First-principles data

At the r²SCAN level, CuS2 in R-3m shows an average Bader volume of Cu of 11.1 Å3 and an average Bader volume of S of 20.2 Å3.